DFT results

Mg atom dissolved interstitially in amorphous Ti37Al27C36, relaxed from the largest voids, mean over sites
functional: RPBE on r2SCAN geometries
remark: not checked against measurements; a learned potential made the glass
solution energy (against bulk Mg): 0.71 eV

CoSi2 (Fm-3m), Mg at the Co position (Mg_Co), rich limits set by the pure elements or spontaneous vacancies, ignoring other compounds
functional: PBEsol on r2SCAN geometries
remark: not checked against measurements
solution energy (Co-rich, Mg from bulk Mg): 3.86 eV
solution energy (Si-rich, Mg from bulk Mg): 2.13 eV

vitreous SiO2, one HF molecule, at one cell's lowest site, centred 2.49 Å from the nearest atom of the undisturbed glass, closest contact H to O 1.60 Å
functional: PBE0-D3(BJ) on r2SCAN+rVV10 geometries
remark: not checked against measurements; a learned potential made the glass
solution energy (from the free gas, negative if bound): -0.36 eV

Mo atom dissolved interstitially in amorphous Cu50Ta50, relaxed from the largest voids, mean over sites
functional: PBEsol on r2SCAN geometries
remark: not checked against measurements; a learned potential made the glass
solution energy (against bulk Mo): 1.08 eV
solution energy at the easiest hop's saddle (against bulk Mo): 2.00 eV

Ta4N3 (I4/mmm), Al on Ta's site, an ordered alloy, the lowest of the inequivalent sites
functional: r2SCAN
remark: not checked against measurements
solution energy (against bulk Al and bulk Ta): 0.78 eV

Au interstitial in hydrogenated amorphous silicon (a-Si:H, 10 at.% H), charge +1, Fermi level at mid-gap, mean over cells' lowest sites
functional: DD-PBE0 on r2SCAN geometries
remark: not checked against measurements; a learned potential made the glass; the glass settled further in some cells
solution energy (against a free Au atom): -3.08 eV

TaN (P-62m), Cl trapped at a vacancy of N, Cl next to 5 Ta and 4 N, including the vacancy's formation, Cl taken from HCl with release of H2, removed N referred to the pure element
functional: PBEsol on rescaled r2SCAN geometries
remark: not checked against measurements
solution energy (without zero-point energy): 7.45 eV
solution energy (with zero-point energy from r2SCAN): 7.48 eV

extra Zn atom in OSG (SiCOH) with a methyl group on every Si, charge +1, Fermi level at mid-gap, mean over cells' lowest sites
functional: r2SCAN
remark: not checked against measurements; the glass is a bond-switching model
solution energy (against bulk Zn): 2.62 eV
solution energy (against a free Zn atom): 1.14 eV

TiSi2 (Fddd), Cl trapped at a vacancy of Si, Cl next to 5 Ti and 9 Si, including the vacancy's formation, Cl taken from HCl with release of H2, removed Si referred to the pure element
functional: RPBE on rescaled r2SCAN geometries
remark: not checked against measurements
solution energy (without zero-point energy): 2.44 eV
solution energy (with zero-point energy from r2SCAN): 2.43 eV

TiAl (P4/mmm), N trapped at a vacancy of Al, N next to 1 Al and 4 Ti, including the vacancy's formation, N taken from N2 gas, removed Al referred to the pure element
functional: PBEsol on rescaled r2SCAN geometries
remark: not checked against measurements; run without spin, though r2SCAN would give the crystal moments
solution energy (without zero-point energy): -0.28 eV
solution energy (with zero-point energy from r2SCAN): -0.26 eV

NiAl (Pm-3m), B trapped at a vacancy of Ni, B next to 8 Al and 6 Ni, including the vacancy's formation, B taken from B2H6 with release of H2, removed Ni referred to the pure element
functional: RPBE on rescaled r2SCAN geometries
remark: not checked against measurements
solution energy (without zero-point energy): 2.79 eV
solution energy (with zero-point energy from r2SCAN): 2.41 eV

silicon (amorphous, hydrogenated, 10 at.% H, cell formula H12Si108), one N2 molecule, at one cell's lowest site, centred 2.35 Å from the nearest atom of the undisturbed glass, closest contact N to H 2.35 Å
functional: PBE0-D3(BJ) on r2SCAN+rVV10 geometries
remark: not checked against measurements; a learned potential made the glass; for the intact gas, which may also react with the glass
solution energy (from the free gas, negative if bound): 0.00 eV